HSE06 hybrid DFT predicts that a two-dimensional (2D) nanosheet of hexagonal manganous bromide (P6_3mc) (N = 2 layers) has a largest on-site spin moment of 4.552 μ_B.

v2-sregTM predicts that orthorhombic Ti4Fe2Ir4Pd2Zn3Ga (Fmm2) has a DOS near E_F (about ±0.4 eV) of 0.303 states/eV per atom.

BEEF-vdW gives Cd substituting for Zn in Cu6Zn (R-3) (1 in 4) a DOS near E_F (about ±0.4 eV) of 0.292 states/eV per atom.

r2SCAN meta-GGA predicts that tetragonal BaIn2Te4 (P4/nbm) has a theoretical lowest direct bandgap of 1.289 eV.

r2SCAN meta-GGA predicts that tetragonal VW3Pd2 (P4mm) has a bulk modulus B of 256 GPa.

DFT (PBEsol) gives Ba2Zn2PBiO (P1) (remark: doubtful: it relaxed to a cell whose proportions differ from the given one's by over 8%) a V/N of 23.6 Å³ per atom.

HSE06 hybrid DFT predicts that the (100) surface of Fe7Si (I4/mmm) (7.9 Å film) has a theoretical E_gap of 0.00 eV.

DFT (PBEsol) gives monoclinic Ag2Te2S (C2/m) a Debye temperature derived from elastic moduli of 135.7 K.

r2SCAN meta-GGA predicts that a (10-10)-oriented film of TaCrAlC (thickness ≈ 8 Å, indices referred to the ordered cell, Ti substituted for the outermost Al) has a DOS near E_F (about ±0.2 eV) of 0.550 states/eV per atom, a degree of spin polarisation around E_F of 27.56 % and a largest on-site spin moment of 3.025 μ_B.

DFT (PBEsol) predicts that the neutral Ni_Y defect (14-fold site) in orthorhombic Y5Ni2Bi (Fmmm) (32-atom supercell, referenced to the pure elements) has a formation enthalpy of 0.18 eV.

DFT-LDA predicts that the (110) surface plane of tetragonal Y3Ru2Zn (P4/mmm) (film 7.2 angstroms in thickness) has a DOS near E_F (about ±0.2 eV) of 0.973 states/eV per atom.

WC gives the (100) surface of TiFePt2 (I4/mmm) (3.8 Å film) (remark: doubtful) a magnetic moment per atom of 0.63 Bohr magnetons per atom.

MS-B86bl predicts that the (11-20) surface plane of hexagonal SrPtSb (P-6m2) (film 6.8 angstroms in thickness) has a DOS near E_F (about ±0.2 eV) of 0.778 states/eV per atom.

DFT (PBEsol) gives the Pd_Nb defect in monoclinic niobium tetratelluride (C2/c) (1 of 6 replaced) an average nearest-neighbor distance at the 8-coordinate dopant site of 2.994 angstrom and a per-atom volume change ΔV/V_0 of 2.425 %.

DFT (PBEsol) predicts that the neutral V_Se defect in a sheet of PtSe2Br2 (20-atom supercell, referenced to the pure elements) has a formation enthalpy of 2.06 eV.

HISS predicts that the (11-20) surface plane of 2H-YCuO2 (P6_3/mmc) (film 5.3 angstroms in thickness) has an ionisation energy of 5.03 eV.

HSE06 hybrid DFT predicts that rhombohedral Ga7Te10 (R32) has a theoretical maximum gap around the Fermi energy of 1.624 eV and a theoretical HOMO-LUMO gap of 1.624 eV.

HSE06 hybrid DFT predicts that tetragonal vanadium(III) oxyfluoride (P4_12_12) has a largest on-site spin moment of 1.643 μ_B.

r2SCAN meta-GGA predicts that hexagonal CaPd2Sn (P6_3/mmc) has a DOS near E_F (about ±0.4 eV) of 0.479 states/eV per atom.

rVV10 gives Hf3Ta2S2Se8 (Cm) an enthalpy of formation of -1.11 eV/atom.

HSE06 hybrid DFT gives rhombohedral BaB2VO6 (R-3) (remark: doubtful) a theoretical maximum gap around the Fermi energy of 2.746 eV.

r²SCAN+D3(BJ) predicts that the neutral V_S defect (site 1 of 4) in monoclinic ZrTaSn2S8 (P2/m) (24-atom supercell, referenced to the pure elements) has a formation enthalpy of 2.11 eV.

DFT-LDA gives the (010) surface of GaAl4PAs4 (Cm) (4.0 Å film) an electron affinity χ of 3.92 eV.

r2SCAN meta-GGA predicts that the (0001) surface plane of hexagonal Co3PtNi3 (P6_3/m) (film 4.1 angstroms in thickness) has a magnetic moment per atom of 1.24 Bohr magnetons per atom.

SevenNet-l3i5+D3(BJ) (machine-learned potential) gives the Ga_Zn defect in orthorhombic SrZn2O3 (Immm) (1 of 18 replaced) a substitution energy of -0.36 eV.

DFT (PBEsol) gives a (010)-oriented film of AuAsTe (thickness ≈ 8 Å, indices referred to the ordered cell, P substituted for the outermost As) an E_vac − E_F of 4.81 eV.

DFT (PBEsol) predicts that Mg4Au2Sn (R-3m) (remark: without LO-TO splitting) has a highest-frequency Γ mode without LO–TO splitting of 268 cm^-1.

HSE06 hybrid DFT gives the Ca_Sn defect in zeta′-Au5Sn (1 of 4 replaced) a DOS near E_F (about ±0.4 eV) of 0.239 states/eV per atom.

PBEsol+DMFT predicts that TaNb3N4O4 (C2) has a largest screened d-shell local moment in the paramagnetic phase of 0.044 μ_B and a maximum equal-time d-shell moment of 1.448 μ_B.

HSE06 hybrid DFT predicts that rhombohedral Ba6RuOsN6O (R3) has a largest on-site spin moment of 0.998 μ_B.

DFT (PBEsol) predicts that the (100) surface plane of tetragonal ordered In0.8Ga0.2As0.4Sb0.6 (I-4m2) (film 8.9 angstroms in thickness) has a specific surface energy of 0.45 J m⁻².

HSE06 hybrid DFT predicts that the (010) surface plane of orthorhombic Ti3Ru3Ni2Al2 (Amm2) (film 6.2 angstroms in thickness) has an E_vac − E_F of 4.52 eV.